Calculations on the (0001) surface of beta-Ge3N4 (space group P63/m) (6.2 Å film) with PBE yield a γ_surf of 1.85 J/m².
With RPBE+D3, we obtain for a (101) slab of KInTe₂ (potassium indium telluride) (space group I4/mcm) (d_slab = 11.4 Å) (remark: doubtful: it includes the strain energy of another functional's geometry) a γ_surf of 0.42 J/m².
With PBEsol, we obtain for a (11-20) slab of ordered AlAs₀.₅Sb₀.₅ (space group P3m1) (d_slab = 8.4 Å) a γ_surf of 0.56 J/m².
Calculations on a (11-20) slab of InAlAsBi (space group R3m) (d_slab = 6.7 Å) with r2SCAN yield a γ_surf of 0.53 J/m².